Task: estimate the harmonic transition-state theory on optB88-vdW//rev-vdW-DF2 result for the reaction SiH2Cl* → SiH2* + Cl* on Sc/Si-terminated ScSi(010) (axes c < a < b) (remark: the same calculation in rev-vdW-DF2 missed its lab check on barriers).
Answer: log10 of the forward rate constant in s⁻¹ (200 °C) 12.4, log10 of the forward rate constant in s⁻¹ (300 °C) 12.4, log10 of the forward rate constant in s⁻¹ (400 °C) 12.4 and log10 of the backward rate constant in s⁻¹ (300 °C, per site at unit coverages) 2.9

Task: estimate the harmonic transition-state theory on optB88-vdW//rev-vdW-DF2 result for RuCl2(CO)3* → RuCl2(CO)2* + CO* on Ru(0001) precovered with 15.7 Zn atoms/nm² (supercell area of 1.02 nm²) (remark: the same calculation in rev-vdW-DF2 missed its lab check on clean surfaces' barriers; it may split as it lands; may be too fast, as any rise to the separated fragments isn't counted).
Answer: log10 of the forward rate constant in s⁻¹ (200 °C) 1.1, log10 of the forward rate constant in s⁻¹ (300 °C) 3.2 and log10 of the forward rate constant in s⁻¹ (400 °C) 4.7